Computed values

At the r2SCAN+U level, the barium lutetium manganese oxide Ba<sub>4</sub>LuMn<sub>3</sub>O<sub>12</sub> in R-3m shows a states at the Fermi level of 0.51 per eV per atom. At the r²SCAN level, Sr<sub>3</sub>Ir<sub>2</sub>In<sub>3</sub> intermetallic in C2/m shows an interband ε2 (3 eV) of 8.9 and an interband ε2 (5 eV) of 4.6. At the r2SCAN+rVV10 level, the cesium sodium americium bromide Cs<sub>2</sub>NaAmBr<sub>6</sub> in Fm-3m shows a volume of 36.4 Å³ per atom. At the r2SCAN+rVV10 level, LaAg<sub>2</sub>Bi<sub>2</sub> intermetallic in Cmcm shows a shear modulus of 30.0 GPa, a Young's modulus of 78.1 GPa, a Poisson ratio of 0.30, a density of 9.93 g/cm³, a hydrostatic bulk modulus of 64.5 GPa and a universal anisotropy index of 0.30. According to r²SCAN, ScTi<sub>4</sub>Co<sub>5</sub> intermetallic in P4/mmm has an interband ε2 (3 eV) of 26 and an interband ε2 (5 eV) of 9.2. According to r²SCAN, HfNbSi2P2 in P4mm has a resistivity times mean free path along worst axis of 63.0 ×10⁻¹⁶ Ω m². According to r²SCAN, RhPt<sub>2</sub> intermetallic in Cmcm has a states at the Fermi level per eV per atom of its element (Rh 4d) of 1.57 and a states at the Fermi level per eV per atom of its element (Pt 5d) of 1.06. At the r²SCAN level, Zr<sub>6</sub>TiIn<sub>5</sub> intermetallic in P2/m (remark: metallic, and in good metals electrons carry most of the heat) shows a bulk over shear modulus of 2.25, a longitudinal sound speed of 4.63 km/s, a transverse sound speed of 2.45 km/s, a mean sound speed of 2.74 km/s, a Debye temperature of 292 K and a minimum lattice thermal conductivity of 0.68 W/(m K). According to r²SCAN, Pd<sub>2</sub>CuAl intermetallic in P4/mmm has a colour CIELAB (L*) of 83, a colour CIELAB (a*) of 0.00, a colour CIELAB (b*) of 4 and a colour CIELAB (C*) of 4. According to r²SCAN, Au5Zn2 in Ibam has a mean Bader basin volume (Au) of 19.2 Å³ and a mean Bader basin volume (Zn) of 11.0 Å³. According to r²SCAN, BaAlSi2 in Pnma has a resistivity times mean free path along worst axis of 157 ×10⁻¹⁶ Ω m². At the r²SCAN level, YCu<sub>4</sub>Al<sub>2</sub> intermetallic in I4/mmm shows an elastic constant (C11) of 221 GPa, an elastic constant (C12) of 92.6 GPa, an elastic constant (C13) of 52.2 GPa, an elastic constant (C33) of 243 GPa, an elastic constant (C44) of 52.6 GPa and an elastic constant (C66) of 41.5 GPa. According to r²SCAN, Li<sub>2</sub>YIn intermetallic in Fm-3m has a mean Bader charge (Li) of 0.82 e, a mean Bader charge (Y) of 1.26 e and a mean Bader charge (In) of -2.91 e. According to r²SCAN, YNi4Al in F-43m has a states at the Fermi level per eV per atom of its element (Y 4d) of 0.27, a states at the Fermi level per eV per atom of its element (Ni 3d) of 0.73 and a states at the Fermi level per eV per atom of its element (Al 3p) of 0.41. At the r2SCAN+rVV10 level, U<sub>2</sub>H<sub>2</sub>I<sub>3</sub>Br in P3m1 shows an electron mass (in the ab plane) of 0.82 m_e and an electron mass (along c) of 8.5 m_e. According to r2SCAN with spin–orbit coupling, the rubidium sodium thallium bromide Rb<sub>4</sub>NaTl<sub>3</sub>Br<sub>8</sub> in R-3m has a valence spin splitting of 0.00 meV, a valence spin splitting coefficient α of 0.00 eV Å, a conduction spin splitting of 0.00 meV and a conduction spin splitting coefficient α of 0.00 eV Å. At the r2SCAN+U level, SrCu(SeO<sub>4</sub>)<sub>2</sub> in P-1 shows a field gradient Vzz (Sr) of 2.73 ×10²¹ V/m², a field gradient's asymmetry (Sr) of 0.89, a quadrupole coupling size (Sr) of 20.1 MHz, a highest NQR line (Sr) of 3.13 MHz, a field gradient Vzz (Cu) of -23.1 ×10²¹ V/m² and a field gradient's asymmetry (Cu) of 0.10. According to r²SCAN, RbK₂ScV₂O₈ in P-3m1, No. 164 has a mean Bader charge (Rb) of 0.89 e, a mean Bader charge (K) of 0.85 e, a mean Bader charge (Sc) of 2.16 e, a mean Bader charge (V) of 2.23 e and a mean Bader charge (O) of -1.15 e. At the r2SCAN+rVV10 level, the barium strontium palladium silicide BaSrPdSi in R3m shows a volume of 34.8 Å³ per atom. According to r2SCAN+rVV10, the copper tin telluride Cu<sub>2</sub>SnTe<sub>2</sub> in C2/c has a mean Bader basin volume (Cu) of 16.0 Å³, a mean Bader basin volume (Sn) of 24.5 Å³ and a mean Bader basin volume (Te) of 36.7 Å³. According to r²SCAN, the strontium palladium arsenide SrPd<sub>3</sub>As in P4/nmm has an elastic constant (C11) of 132 GPa, an elastic constant (C12) of 59.6 GPa, an elastic constant (C13) of 95.0 GPa, an elastic constant (C33) of 163 GPa, an elastic constant (C44) of 42.5 GPa and an elastic constant (C66) of 44.7 GPa. According to r2SCAN+rVV10, Cs<sub>3</sub>TlBi<sub>2</sub> intermetallic in Ibam has an elastic constant (C11) of 13.0 GPa, an elastic constant (C12) of 8.3 GPa, an elastic constant (C13) of 4.1 GPa, an elastic constant (C22) of 22.2 GPa, an elastic constant (C23) of 8.5 GPa and an elastic constant (C33) of 24.4 GPa. At the r²SCAN level, Ca2Zn in I4/mmm shows a field gradient Vzz (Ca) of 0.24 ×10²¹ V/m², a field gradient's asymmetry (Ca) of 0.00, a quadrupole coupling size (Ca) of 0.235 MHz, a highest NQR line (Ca) of 0.050 MHz, a field gradient Vzz (Zn) of -0.25 ×10²¹ V/m² and a field gradient's asymmetry (Zn) of 0.00. At the r2SCAN+rVV10 level, CsCeAgSe3 in P21/m shows an electron density of states mass of 32 m_e, an effective density of conduction states at 300 K of 4.6e+21 per cm³, a distance to the next conduction band of 0.00 eV, a hole mass of 1.6 m_e, a hole density of states mass of 4.6 m_e and an effective density of valence states at 300 K of 2.5e+20 per cm³. According to r2SCAN+rVV10, BaSb2Te4 in Cmcm has a volume of 35.3 Å³ per atom. At the r²SCAN level, LaNi<sub>2</sub>Rh<sub>3</sub> intermetallic in P6/mmm shows a shear modulus of 73.7 GPa, a Young's modulus of 194 GPa, a Poisson ratio of 0.32, a density of 9.78 g/cm³, a hydrostatic bulk modulus of 176 GPa and a universal anisotropy index of 0.09. At the r2SCAN+U level, the rubidium potassium vanadium fluoride Rb<sub>2</sub>KVF<sub>6</sub> in C2/m shows a density of 3.58 g/cm³. Experiment gives Rb2KVF6 (elpasolite, Fm-3m) a density of 3.59 g/cm³ (powder). At the r²SCAN level, Mg<sub>2</sub>Pd<sub>6</sub>Ag intermetallic in P4<sub>2</sub>/mnm shows a mean interband ε2 from 800 to 2500 nm of 46. According to r²SCAN, Zr<sub>4</sub>MoNi intermetallic in F-43m has a field gradient Vzz (Mo) of 1.39 ×10²¹ V/m², a field gradient's asymmetry (Mo) of 0.00, a quadrupole coupling size (Mo) of 0.740 MHz, a highest NQR line (Mo) of 0.222 MHz, a field gradient Vzz (Ni) of 7.33 ×10²¹ V/m² and a field gradient's asymmetry (Ni) of 0.00. At the r2SCAN shifted to the HSE06 gap level, SmMoO<sub>4</sub>F in P2<sub>1</sub>/c (remark: 4f levels left out) shows an onset of direct absorption at 1 per μm of 5.44 eV, a theoretical onset above band gap of 0.11 eV, an onset of direct absorption at 10 per μm of 5.50 eV, a direct absorption at 589 nm of 0.00 per μm and an efficiency of an ideal solar cell 0.5 μm thick by direct absorption of 0.0 %. At the HSE06 level, the cesium rhodium fluoride Cs<sub>2</sub>RhF<sub>6</sub> in I4/mmm shows a sizes of the largest moments within atomic spheres (Rh) of 0.62 μB. According to r²SCAN, AcNiSbH in P3m1 has a resistivity times mean free path along worst axis of 20.1 ×10⁻¹⁶ Ω m².